Simulation summary

| formula | space group | case | method | remark | result |
|---|---|---|---|---|---|
| amorphous InGaZnO_x (In/Ga/Zn molar ratio 1/3/2) | - | O atom (bonded to 2 Ga and 1 Zn; 2.79 Å from the defect) at an O vacancy (charge +2; the missing O was bonded to 2 Ga and 1 Zn; nearest metals Ga at 1.9 Å, Zn at 2.6 Å, Ga at 2.6 Å, Ga at 3.3 Å and Zn at 3.4 Å) | HSE06 on r2SCAN geometries | such values missed their lab check; a learned potential made the glass | ¹⁷O QCC (C_Q) 5.42 MHz |
| lithium aluminide | #227 | nitrogen in an interstitial position next to the lithium vacancy (N_{i}–V_{Li}) | LAK + defect scattering theory | not checked against measurements; only metastable, as the same atoms are lower as a pair | residual resistivity per atomic percent in the dilute limit 322 μΩ cm per at.% |
| step HI* → H* + I* on the Si-terminated NiSi2(111) surface with an I precoverage of 6.9 nm⁻² | - | 1.15 nm² cell | optB88-vdW//rev-vdW-DF2 | the same calculation in rev-vdW-DF2 missed its lab check on clean surfaces' barriers; an adsorbed state may be short-lived | E_TS − E_IS, with the adsorbed reactant as initial state 0.51 eV |
| hydroxyl-terminated monoclinic-phase ZrO2(001) carrying 7.5 bridging OH groups per nm², after 7.5 OH groups per nm² were each replaced by one Br | - | removal of one surface atom as ZrBr4(g), 1.07 nm² cell | HSE06//r2SCAN+rVV10 | not checked against measurements; an upper bound | energy cost of removal at the easiest site found, with any ligands abstracted from the surface 1.97 eV |
| a single Ge adatom on monolayer 1T-SnS2 | - | - | transition-state theory on HSE06//r2SCAN+rVV10 with r2SCAN+rVV10's prefactor | the same calculation in r2SCAN+rVV10 missed its lab check on barriers; may depend on the cell and k-mesh | per-path rate constant for hopping in the lowest-barrier direction at 25 °C 1.1e+07 s⁻¹; per-path rate constant for hopping in the lowest-barrier direction at 100 °C 1.4e+08 s⁻¹; per-path rate constant for hopping in the lowest-barrier direction at 250 °C 2.6e+09 s⁻¹; per-path rate constant for hopping in the lowest-barrier direction at 400 °C 1.3e+10 s⁻¹ |
| amorphous In-Ga-Zn oxide (In:Ga:Zn = 1:1:2) | - | Zn atom (bonded to 5 O; to 4 O without the defect; 3.60 Å from the defect) at an O vacancy holding one H (charge -1; as H on metal; the missing O was bonded to 2 In and 2 Zn; nearest metals Zn at 1.7 Å, Zn at 2.0 Å, In at 2.1 Å, In at 2.1 Å and In at 3.1 Å) | r²SCAN | not checked against measurements; a learned potential made the glass; it may ionize in a larger cell; metals trap two of the electrons, and in HSE06 such forms are almost never as stable as charge +1; without the cell's charged background, about 0.2 eV higher per unit of positive charge; with the core hole its sign may differ | initial-state zinc 1s core-electron binding energy minus its mean value in the film without defects -0.04 eV; Zn 1s binding energy shift in the initial-state approximation, relative to the same atom without the defect -0.18 eV |
| zincblende gallium monoarsenide | #216 | platinum replacing gallium (Pt_{Ga}), charge +1, spin 1, about Cs symmetry, nucleus: Pt with 4 As at 2.42 to 2.44 Å, part of the defect and with the most spin | HSE | the ground state is unsure; sensitive to the k-mesh | spin density integrated over the atom's Voronoi cell 0.606 electrons; N_s↑ − N_s↓ in the atom's PAW sphere -0.002 electrons; PAW-sphere p spin population of the atom 0.033 electrons; d-orbital spin population in the atom's PAW sphere 0.391 electrons |
| wurtzite AlN | P63mc | Ge on Al's site next to a vacancy of Al, charge 0, spin 1, about C1 symmetry, nucleus: Al with 4 N at 1.87 to 1.89 Å, 1.87 Å from the atom with the most spin, the lower in isotropic coupling's size of 2 such | r2SCAN on HSE06 geometries | the isotropic part lacks core polarization | ²⁷Al Fermi contact coupling A_iso -13.8 MHz; ²⁷Al anisotropic hyperfine constant b (A∥ = a + 2b) 0.50 MHz |
| platinum monosilicide | #62 | free-standing wire, 1.35 nm across and running along [010],, 34 atoms per repeat, as Pt17Si17 | r²SCAN | not checked against measurements | energy ΔE above the bulk crystalline phase (T = 0 K) 0.482 eV per atom; excess energy normalized by the nominal surface area at 0 K 1.72 J m⁻² |
| 4H-SiC | P63mc | vanadium (V, which isn't a vacancy) on Si's site next to a vacancy of Si, 4H polytype, charge -2, spin 1/2, on the hexagonal site of Si and the quasi-cubic site of Si, about C1 symmetry, nucleus: Si with 4 C at 1.83 to 1.91 Å, 1.83 Å from the atom with the most spin, the higher in isotropic coupling's size of 2 such | PBEsol on HSE06 geometries | the ground state is unsure | spin density integrated over the atom's Voronoi cell 0.013 electrons |
| Si substituting for Ti at the coincidence interface of C54 TiSi2(001) with N-terminated wurtzite AlN(000-1) | - | one antisite atom per 0.79 nm², matched at 4:9 surface cells, rotated by 0.1°, AlN strained by 2.5% and 1.9%, with a the shortest axis and c the longest | r²SCAN | this method missed its lab check; an idealized interface, with no sites tried inside the AlN; the fracture surfaces are metastable; may depend strongly on the coverage; the conductor would break within itself first | change in work of separation per antisite atom from the Rice–Wang model, antisite on the TiSi2 fracture surface, negative for embrittlement -1.48 eV; change in work of separation normalized by interface area, antisite atom on the TiSi2 fracture surface -0.30 J m⁻² |
| GaAl3P4 | P-43m | W on Al's site, an ordered alloy | r²SCAN | this charge state isn't settled | closest tungsten–phosphorus distance, charge state -1 2.35 angstrom; W displacement from the ideal lattice site, charge state -1 0.00 angstrom |
| a single Hf adatom at an A step (with a square microfacet) of Os(0001) | - | - | RPBE | the same calculation in r2SCAN+rVV10 missed its lab check on barriers | upper-terrace diffusion barrier (hopping) 0.387 eV; ledge diffusion barrier, hopping at the foot of the step 0.769 eV; step-descent barrier by hopping, from the upper step edge 0.724 eV; E_ES (hopping), descent saddle relative to terrace saddle 0.611 eV; E_ex for descent of the step (from the upper edge) 0.917 eV; Ehrlich–Schwoebel barrier for exchange (step-descent saddle energy minus terrace saddle energy) 0.803 eV |
| interstitial O near the interface of Al2O3 on cation-terminated In0.5Ga0.5As(001) | - | 0.7 Å into the In0.5Ga0.5As from interface 2, the lower cation-terminated (001) face of In0.5Ga0.5As against Al2O3, bonded to 1 As + 1 In at charge +2, bonded to 1 Al + 1 Ga + 1 In at charge -2 | HSE | one site in one model; one charge is only metastable; this method missed its lab check | optical (vertical) defect level for charge +2 → +1, referenced to the valence band edge of In0.5Ga0.5As -0.10 eV; E_relax after vertical transition (+2 → +1) 0.43 eV; total mass-weighted displacement, +2/+1 4.9 amu^½ Å |
| Ge(100)-(2×1) with every dimer capped by one OH and one H, the OH groups aligned on one side of the row | - | O atom (bonded to 2 Ge of the surface) of reacted N2O (split into N2 (with no bond to the surface) and O (on Ge)), coverage 0.78 per nm² | HSE06 ΔSCF on r2SCAN+rVV10 geometries | other products may be lower | BE(O 1s) relative to E_vac of the surface prior to adsorption (single-line experimental calibration) 534.84 eV |
| freestanding (100)-oriented HfO2 thin film 6 cation layers thick, cut from the ferroelectric orthorhombic Pca2_1 phase | - | polar axis c, with 1 × (3 O replaced by 2 N) on each face per 25 Å² cell | r2SCAN+rVV10 | not checked against measurements; the bare film is only metastable | net energy cost per swap of 3 O in the bare film for 2 N, supplied by NH3 with loss of H2O (negative if downhill) 5.483 eV; IE shift vs. bare film (from bulk E_v, avg. of both faces) 0.20 eV |
| Zr at the coincidence interface of Mo(110) with TiN(001) | - | one solute atom per 0.84 nm², matched at 12:10 surface cells, rotated by 26.2°, TiN strained by -1.9% and -4.1% | GGA-PBEsol | not checked against measurements; an idealized interface, with no sites tried inside the TiN | E_seg at the most favorable segregation site, relative to a substitutional site in bulk Mo (negative if bound) -0.82 eV |
| H3O⁺-mediated Mo–O bond hydrolysis in MoO2(OH)–OMoO2OH (MoO3 cluster model) in aqueous solution | - | 1 further explicit water, etchant at 1 mol/L, hydrolysis | r2SCAN-D4/SMD//B3LYP-D4 | this method missed its lab check; in ωB97M-V/SMD it lies below a neighboring minimum, so is no barrier from that side; includes the metal's uptake of water; the metal may hold too few waters; with so few waters the separated reactants lie too high, so the etchant seems too reactive; forms with a further bridge, which can be much lower, were left out | TS ΔG relative to infinitely separated reactants, Mo-O cleavage and H transfer, 25 °C 52.4 kJ/mol |
| Al6Re | Cmcm | stoichiometric crystal | PBEsol + transition-state theory with r2SCAN vibrations | the same calculation in r2SCAN missed its lab check on diffusion in compounds; a lower path may exist | local Arrhenius slope −k_B ∂ln D/∂(1/T) at 300 °C for net-transport, non-tracer D of whole formula units along a 3.80 eV; log10 D_a of whole formula units (D_a in cm²/s, net transport along a, not tracer) at 100 °C -49.3; log10 D_a of whole formula units (D_a in cm²/s, net transport along a, not tracer) at 300 °C -31.4; log10 D_a of whole formula units (D_a in cm²/s, net transport along a, not tracer) at 400 °C -26.4 |
| amorphous In-Zn oxide (In:Zn = 5:1) | - | In atom (with a share of the trapped electrons; neighbours O at 2.16, 2.16, 2.19 and 2.33 Å; nearest metal In at 2.93 Å; 1.87 Å from the defect) at an O vacancy (charge 0; the missing O was bonded to 3 In; nearest metals In at 1.5 Å, In at 1.9 Å, In at 2.7 Å, In at 2.8 Å and Zn at 2.9 Å) | r²SCAN | such values missed their lab check, which had only other elements; a learned potential made the glass | C_Q (e²qQ/h) of ¹¹⁵In -176 MHz; η (EFG) 0.66 |
| polar orthorhombic (Pca21) ZrO2 with Sn on 6.25% of the cation sites | - | (001) film at +2% biaxial strain, one quasi-random Zr30Sn2O64 cell | r2SCAN+rVV10 | - | mean Born effective charge on Sn atoms 4.52 e; mean Born effective charge on Zr atoms 5.36 e; mean Born effective charge on O atoms -2.65 e |
| amorphous In-Zn mixed oxide with a molar In-to-Zn ratio of 2:1 | - | In atom (with a share of the trapped electrons; neighbours O at 2.09, 2.12 and 2.16 Å; nearest metal Zn at 3.31 Å; 3.99 Å from the defect) at interstitial H (charge -1; as a hydroxyl; nearest metals Zn at 2.1 Å, Zn at 2.4 Å, In at 2.7 Å, In at 2.8 Å and In at 2.9 Å) | r²SCAN | such values missed their lab check, which had only other elements; a learned potential made the glass; it may ionize in a larger cell; metals trap two of the electrons, and in HSE06 such forms are almost never as stable as charge +1 | C_Q (e²qQ/h) of ¹¹⁵In 157 MHz; η (EFG) 0.49 |
| gaseous GaMe(OtBu) | - | name: (tert-butoxo)(methyl)gallium | binary-encounter-Bethe (BEB) theory on G0W0 levels//ωB97X-D3(BJ) | not checked against measurements | total electron-impact ionization cross section at 50 eV 19.0 Å²; total electron-impact ionization cross section at 70 eV 20.1 Å²; total electron-impact ionization cross section at 100 eV 19.7 Å²; total electron-impact ionization cross section at 200 eV 15.9 Å²; total electron-impact ionization cross section at 500 eV 9.57 Å²; total electron-impact ionization cross section at 1000 eV 5.91 Å² |
| amorphous InGaZnO_x (In/Ga/Zn molar ratio 3/2/1) | - | In atom (bonded to 5 O at 2.07 to 2.28 Å), defect-free, quenched sample 6 | LAK on r2SCAN geometries | such values missed their lab check, which had only other elements; a learned potential made the glass | C_Q (e²qQ/h) of ¹¹⁵In -211 MHz |